Compound & Space group & Case & Theory & Remark & ρ(300 K) [micro-ohm cm] \\
\hline
Si$_{3}$C & P6$_{3}$mc, no. 186 & on the lattice of Ge3C & GGA-PBEsol & doubtful & 66 \\